DFT results

According to r2SCAN meta-GGA, In6AlP6Sb (R3m) has a second-order elastic constant C$_{44}$ of 27.90 GPa, a ν$_{VRH}$ of 0.288, a hardness (Vickers, empirical estimate) of 4.841 GPa, a longitudinal sound velocity v$_l$ (polycrystalline) of 4.822 km/s, a transverse sound velocity v$_t$ of the polycrystalline aggregate of 2.630 km/s and an elastic-constant Debye temperature T$_D$ of 294.1 K.

At the PET-OMat-S (machine-learned potential) level, GaAlBi2 (I-42d) shows a second-order elastic constant C$_{44}$ of 27.00 GPa, a ν$_{VRH}$ of 0.253, a longitudinal sound velocity v$_l$ (polycrystalline) of 3.160 km/s, a transverse sound velocity v$_t$ of the polycrystalline aggregate of 1.816 km/s and an elastic-constant Debye temperature T$_D$ of 185.8 K.

According to MACE-MPA-0 (machine-learned potential), LiBaGaSb$_2$ (#119) has a second-order elastic constant C$_{44}$ of 13.06 GPa, a ν$_{VRH}$ of 0.311, a longitudinal sound velocity v$_l$ (polycrystalline) of 2.983 km/s, a transverse sound velocity v$_t$ of the polycrystalline aggregate of 1.561 km/s and an elastic-constant Debye temperature T$_D$ of 170.0 K.

At the PET-MAD-S 1.6 (machine-learned potential) level, WNbCSn (#164) shows a second-order elastic constant C$_{44}$ of 88.64 GPa, a ν$_{VRH}$ of 0.291, a longitudinal sound velocity v$_l$ (polycrystalline) of 4.896 km/s, a transverse sound velocity v$_t$ of the polycrystalline aggregate of 2.656 km/s and an elastic-constant Debye temperature T$_D$ of 355.8 K.

According to GGA-PBEsol, Al$_2$NP (#156) has a second-order elastic constant C$_{44}$ of 48.97 GPa, a ν$_{VRH}$ of 0.295, a hardness (Vickers, empirical estimate) of 8.367 GPa, a longitudinal sound velocity v$_l$ (polycrystalline) of 8.328 km/s, a transverse sound velocity v$_t$ of the polycrystalline aggregate of 4.490 km/s and an elastic-constant Debye temperature T$_D$ of 605.8 K.

According to PET-OMAD-S (machine-learned potential), Ti$_4$Pt$_4$PbSi$_3$ (#121) has a second-order elastic constant C$_{44}$ of 83.41 GPa, a ν$_{VRH}$ of 0.315, a longitudinal sound velocity v$_l$ (polycrystalline) of 5.043 km/s, a transverse sound velocity v$_t$ of the polycrystalline aggregate of 2.623 km/s and an elastic-constant Debye temperature T$_D$ of 336.6 K.

At the PET-OMAD-S (machine-learned potential) level, SrCaSbI (#160) shows a second-order elastic constant C$_{44}$ of 13.84 GPa, a ν$_{VRH}$ of 0.253, a longitudinal sound velocity v$_l$ (polycrystalline) of 3.152 km/s, a transverse sound velocity v$_t$ of the polycrystalline aggregate of 1.813 km/s and an elastic-constant Debye temperature T$_D$ of 182.0 K.

At the PET-OMAD-S (machine-learned potential) level, CsNa2BN2 (I4/mmm) shows a second-order elastic constant C$_{44}$ of 20.65 GPa, a ν$_{VRH}$ of 0.280, a longitudinal sound velocity v$_l$ (polycrystalline) of 4.438 km/s, a transverse sound velocity v$_t$ of the polycrystalline aggregate of 2.452 km/s and an elastic-constant Debye temperature T$_D$ of 319.9 K.

At the PET-OMAD-S (machine-learned potential) level, RbZnAlBr$_6$ (#149) shows a second-order elastic constant C$_{44}$ of 6.17 GPa, a ν$_{VRH}$ of 0.310, a longitudinal sound velocity v$_l$ (polycrystalline) of 2.679 km/s, a transverse sound velocity v$_t$ of the polycrystalline aggregate of 1.407 km/s and an elastic-constant Debye temperature T$_D$ of 147.3 K.

At the SevenNet-0 (machine-learned potential) level, RbIrF6 (R-3m) shows a second-order elastic constant C$_{44}$ of 1.28 GPa, a ν$_{VRH}$ of 0.395, a longitudinal sound velocity v$_l$ (polycrystalline) of 2.018 km/s, a transverse sound velocity v$_t$ of the polycrystalline aggregate of 0.841 km/s and an elastic-constant Debye temperature T$_D$ of 109.3 K.

According to PET-OMat-S (machine-learned potential), Hf$_2$Cr$_3$Pt (#166) has a second-order elastic constant C$_{44}$ of 85.11 GPa, a ν$_{VRH}$ of 0.310, a longitudinal sound velocity v$_l$ (polycrystalline) of 4.663 km/s, a transverse sound velocity v$_t$ of the polycrystalline aggregate of 2.445 km/s and an elastic-constant Debye temperature T$_D$ of 327.3 K.

According to SevenNet-0 (machine-learned potential), ZrRuCoSi$_2$ (#119) has a second-order elastic constant C$_{44}$ of 46.36 GPa, a ν$_{VRH}$ of 0.374, a longitudinal sound velocity v$_l$ (polycrystalline) of 5.932 km/s, a transverse sound velocity v$_t$ of the polycrystalline aggregate of 2.661 km/s and an elastic-constant Debye temperature T$_D$ of 364.9 K.

According to MACE-MPA-0 (machine-learned potential), BaLaCu$_2$Sn$_2$ (#164) has a second-order elastic constant C$_{44}$ of 24.88 GPa, a ν$_{VRH}$ of 0.259, a longitudinal sound velocity v$_l$ (polycrystalline) of 3.482 km/s, a transverse sound velocity v$_t$ of the polycrystalline aggregate of 1.986 km/s and an elastic-constant Debye temperature T$_D$ of 217.8 K.

At the SevenNet-0 (machine-learned potential) level, YAgAl (P-62m) shows a second-order elastic constant C$_{44}$ of 18.30 GPa, a ν$_{VRH}$ of 0.388, a longitudinal sound velocity v$_l$ (polycrystalline) of 4.072 km/s, a transverse sound velocity v$_t$ of the polycrystalline aggregate of 1.740 km/s and an elastic-constant Debye temperature T$_D$ of 210.5 K.

According to MACE-MPA-0 (machine-learned potential), La$_2$GaSe (#166) has a second-order elastic constant C$_{44}$ of 39.74 GPa, a ν$_{VRH}$ of 0.323, a longitudinal sound velocity v$_l$ (polycrystalline) of 3.764 km/s, a transverse sound velocity v$_t$ of the polycrystalline aggregate of 1.924 km/s and an elastic-constant Debye temperature T$_D$ of 206.8 K.

According to GGA-PBEsol, BaCdBiBr (#166) has a second-order elastic constant C$_{44}$ of 8.96 GPa, a ν$_{VRH}$ of 0.346, a longitudinal sound velocity v$_l$ (polycrystalline) of 2.661 km/s, a transverse sound velocity v$_t$ of the polycrystalline aggregate of 1.291 km/s and an elastic-constant Debye temperature T$_D$ of 132.6 K.

At the Stillinger-Weber (force field) level, ordered Hg$_{0.4}$Zn$_{0.6}$S$_{0.6}$Se$_{0.4}$ (#160) shows a second-order elastic constant C$_{44}$ of 22.10 GPa, a ν$_{VRH}$ of 0.347, a longitudinal sound velocity v$_l$ (polycrystalline) of 4.201 km/s, a transverse sound velocity v$_t$ of the polycrystalline aggregate of 2.034 km/s and an elastic-constant Debye temperature T$_D$ of 239.8 K.

According to PET-OMat-S (machine-learned potential), Ti4Ru (R-3m) has a second-order elastic constant C$_{44}$ of 49.89 GPa, a ν$_{VRH}$ of 0.316, a longitudinal sound velocity v$_l$ (polycrystalline) of 5.832 km/s, a transverse sound velocity v$_t$ of the polycrystalline aggregate of 3.027 km/s and an elastic-constant Debye temperature T$_D$ of 399.4 K.

According to PET-OMat-S (machine-learned potential), NaRhTe$_2$ (#164) has a second-order elastic constant C$_{44}$ of 19.75 GPa, a ν$_{VRH}$ of 0.282, a longitudinal sound velocity v$_l$ (polycrystalline) of 3.571 km/s, a transverse sound velocity v$_t$ of the polycrystalline aggregate of 1.967 km/s and an elastic-constant Debye temperature T$_D$ of 221.2 K.

According to SevenNet-0 (machine-learned potential), WTa$_2$VC$_3$ (#160) has a second-order elastic constant C$_{44}$ of 86.25 GPa, a ν$_{VRH}$ of 0.350, a longitudinal sound velocity v$_l$ (polycrystalline) of 4.934 km/s, a transverse sound velocity v$_t$ of the polycrystalline aggregate of 2.367 km/s and an elastic-constant Debye temperature T$_D$ of 349.1 K.

At the MACE-MPA-0 (machine-learned potential) level, Y$_2$AgO$_2$ (#139) shows a second-order elastic constant C$_{44}$ of 18.73 GPa, a ν$_{VRH}$ of 0.308, a longitudinal sound velocity v$_l$ (polycrystalline) of 4.534 km/s, a transverse sound velocity v$_t$ of the polycrystalline aggregate of 2.388 km/s and an elastic-constant Debye temperature T$_D$ of 299.7 K.

At the MACE-MPA-0+D3(BJ) (machine-learned potential) level, ordered BeCd$_{0.5}$Hg$_{0.5}$Se$_2$ (#82) shows a second-order elastic constant C$_{44}$ of 37.34 GPa, a ν$_{VRH}$ of 0.321, a longitudinal sound velocity v$_l$ (polycrystalline) of 4.030 km/s, a transverse sound velocity v$_t$ of the polycrystalline aggregate of 2.070 km/s and an elastic-constant Debye temperature T$_D$ of 246.4 K.

At the PET-OMat-S (machine-learned potential) level, Ca$_2$PI (#164) shows a second-order elastic constant C$_{44}$ of 3.28 GPa, a ν$_{VRH}$ of 0.328, a longitudinal sound velocity v$_l$ (polycrystalline) of 3.803 km/s, a transverse sound velocity v$_t$ of the polycrystalline aggregate of 1.924 km/s and an elastic-constant Debye temperature T$_D$ of 204.7 K.

At the PET-MAD-S 1.6 (machine-learned potential) level, ordered Cs$_{0.5}$Li$_{2.5}$Bi (#156) shows a second-order elastic constant C$_{44}$ of 5.18 GPa, a ν$_{VRH}$ of 0.218, a longitudinal sound velocity v$_l$ (polycrystalline) of 2.722 km/s, a transverse sound velocity v$_t$ of the polycrystalline aggregate of 1.634 km/s and an elastic-constant Debye temperature T$_D$ of 176.0 K.